Cu3VTe4 (space group P-42m) was studied in HSE06, where its calculated band-gap energy equals 0.44 eV. Within a learned potential, on slabs that it relaxed and DFT didn't, In2Hf4N3 (space group P-3m1) is found to have an average surface energy of the equilibrium crystal shape from slabs relaxed with a machine-learned potential rather than DFT of 1.25 J/m2, a fractional contribution of the dominant facet family to the Wulff surface area, using MLFF-relaxed rather than DFT-relaxed slabs of 53 %, a Wulff shape flatness (MLIP-relaxed slabs, no DFT relaxation) of 1.92, an elongation of the Wulff construction from slabs optimized with a machine learning interatomic potential but not with DFT of 1 and a sphericity of the equilibrium crystal shape from slabs relaxed with a machine-learning potential rather than DFT of 0.81.